{"formula": "HfZrVS6", "sg": "P312, no. 149", "case": "free-standing 2D crystal, 1 layer", "xc": "rVV10", "formation energy per atom [eV per atom]": -1.31}
{"formula": "BaMg2AgZn", "sg": "I4mm, no. 107", "case": "(100) facet, 4.6 Å film", "xc": "DFT-HSE06", "remark": "doubtful", "DOS near EF (about ±0.2 eV) [states/eV per atom]": 0.488}
{"formula": "CsTlTaCl6", "sg": "P3m1, no. 156", "xc": "MS1", "formation energy per atom [eV per atom]": -1.43}
{"formula": "Cd4Zn3S7", "sg": "Imm2, no. 44", "case": "point defect Se_S (site 1 of 7), 14.3% Se", "xc": "DFT-HSE06", "computed largest Eg near the Fermi energy [eV]": 2.123, "computed highest occupied to lowest unoccupied eigenvalue gap [eV]": 2.123}
{"formula": "LaYNiCu", "sg": "F-43m, no. 216", "case": "(110) facet, 9.8 Å film", "xc": "DFT-r2SCAN", "DOS near EF (about ±0.2 eV) [states/eV per atom]": 0.802}
{"formula": "RhSn4", "sg": "C2/m, no. 12", "case": "point defect V_Rh^0, 30-atom cell", "xc": "DFT-r2SCAN", "average nearest-neighbor outward relaxation at the defect site [Å]": -0.057, "max. displacement of host atoms [Å]": 0.117}
{"formula": "MgRhCo2C", "sg": "P4/mmm, no. 123", "case": "point defect C_Co^0, 30-atom cell", "xc": "HISS", "remark": "doubtful: the run may have ended in a false, metastable or unconverged electronic or spin state", "DOS near EF (about ±0.4 eV) [states/eV per atom]": 0.188, "spin polarisation in the vicinity of the Fermi level [%]": 8.60, "total magnetic moment per cell [Bohr magnetons]": 17.45, "maximum local spin moment [Bohr magnetons]": 1.817}
{"formula": "Re3P4", "sg": "P-1, no. 2", "case": "point defect V_P^0 (next to 5 Re), 35-atom cell, Re-rich", "xc": "TM", "remark": "doubtful: it includes the strain energy of another functional's geometry", "ΔEf [eV]": 2.79}
{"formula": "CrGaAl2", "sg": "I4/mmm", "case": "W substituting for Cr, 1 in 8", "xc": "DFT-PBEsol", "DOS near EF (about ±0.4 eV) [states/eV per atom]": 0.325, "spin polarisation in the vicinity of the Fermi level [%]": -3.08, "total magnetic moment per cell [Bohr magnetons]": 0.816, "maximum local spin moment [Bohr magnetons]": 1.793}
{"formula": "alpha-GaN", "xc": "DFT-r2SCAN", "bulk modulus B0 [GPa]": 195, "experimental value": "bulk modulus = 187 GPa (wurtzite, high-pressure X-ray diffraction)"}
{"formula": "AuSbTe", "sg": "C2/c, no. 15", "case": "point defect Bi_Te, 1 in 12", "xc": "BEEF-vdW", "computed highest occupied to lowest unoccupied eigenvalue gap [eV]": 0.000}
{"formula": "WPd3", "sg": "Pmmn, no. 59", "case": "(100) facet, 4.5 Å film", "xc": "DFT-r2SCAN", "WF [eV]": 5.09}